With HSE06 hybrid DFT, we obtain for a (10-11)-oriented Cu7Au6 surface (space group R-3m, no. 166) (12.6 Å slab) a calculated E_gap of 0.00 eV. Calculations on a (1 1 0)-oriented Sn2Ag8Mg surface (space group C2/m, no. 12) (11.8 Å slab) with HSE06 hybrid DFT yield a calculated E_gap of 0.00 eV. With HSEsol, we obtain for Zn3CuSr (space group Cmcm, no. 63) a calculated E_gap of 0.00 eV. Calculations on a (1 0 0)-oriented Ni5Ta surface (space group C2/m, no. 12) (15.2 Å slab) with HSE06 hybrid DFT yield a calculated E_gap of 0.00 eV.